Computed values

At the r²SCAN with a full core hole level, an O atom (neighbours Ga at 2.02 Å (which has 5 O), Ga at 2.08 Å (4 O), In at 2.14 Å (4 O), In at 2.24 Å (5 O)) in underdense amorphous InGaZnO4 of density 5.24 g/cm³ (defect-free, quenched sample 3, 1 eV broadening, energy scale calibrated to ZnO's measured peak) (remark: not checked against measurements; a learned potential made the glass) shows a X-ray absorption cross-section σ at O K-edge peak 1 of 3 of 1.28 Mb, a cross section at the 2nd of 3 maxima in the O K-edge NEXAFS of 0.77 Mb and a peak absorption cross section σ_peak at the oxygen K edge (3rd peak out of 3) of 0.48 Mb.